DFT-r2SCAN predicts that Sc3Se2P2 in C2/m has an avg. NN distance at the P site (5 neighbors) of 2.653 Å.